At the PBEsol level, In2Ga3BP6 (space group Pmm2) (remark: doubtful: the gap is so narrow that the bands may be inverted) shows a CBM effective mass of 0.27 m₀.
At the r2SCAN level, NaMgTlF4 (space group I4mm) shows a CBM effective mass of 0.56 m₀.
At the LDA level, BaSrCdF6 (space group #44) shows a CBM effective mass of 0.57 m₀.
According to LDA, yttrium oxytelluride (space group #164) has a CBM effective mass of 0.60 m₀.
According to r2SCAN+D4, ordered K2Se0.5S2.5 (space group #8) has a CBM effective mass of 0.58 m₀.
According to r2SCAN+D3(BJ), Sb2Se2ICl (space group #12) has a CBM effective mass of 0.28 m₀.
At the TASK level, Na2LiInBr4Cl2 (space group #1) shows a CBM effective mass of 1.85 m₀.
According to optB88-vdW, MgPb2Zn2Se5 (space group #119) has a CBM effective mass of 1.38 m₀.
At the MS1 level, Cs4AuAgAs2 (space group #12) (remark: doubtful) shows a CBM effective mass of 0.44 m₀.
According to r2SCAN, Al2VAsO8 (space group F-43m) has a CBM effective mass of 4.72 m₀.
According to PBEsol+D3(BJ), CaSnN2 (space group I-42d) has a CBM effective mass of 0.23 m₀.
At the mBJ level, GaAl3As3Sb (space group Pmm2) (remark: doubtful) shows a CBM effective mass of 0.20 m₀.
According to AK13, Ba2MgBi2 (space group Cmc21) has a CBM effective mass of 0.44 m₀.
At the SG4 level, FrCdCl3 (space group #221) shows a CBM effective mass of 0.24 m₀.
According to OFR2, CsRbLi2Se2 (space group #99) has a CBM effective mass of 0.29 m₀.
According to HSE06, Sn2Bi2STe4 (space group #164) has a CBM effective mass of 0.13 m₀.
At the r2SCAN level, CdIn2SiAs3P (space group #8) shows a CBM effective mass of 0.06 m₀.
According to LDA, As4SOSe4 (space group #8) has a CBM effective mass of 0.20 m₀.
At the LAK level, Ag2CuPSe4 (space group I-4) shows a CBM effective mass of 0.14 m₀.
According to LDA (VWN), Ba3CaTe4 (space group P4/mmm) (remark: doubtful) has a CBM effective mass of 0.38 m₀.
According to HLE17, Mg2CdZn3Se6 (space group #156) has a CBM effective mass of 0.19 m₀.
According to r2SCAN+D3(BJ), SnInAsSe (space group #156) has a CBM effective mass of 0.13 m₀.
At the r2SCAN level, B2GaAl2N5 (space group #119) shows a CBM effective mass of 0.51 m₀.
According to WC, Rb3GaH6 (space group #225) has a CBM effective mass of 0.33 m₀.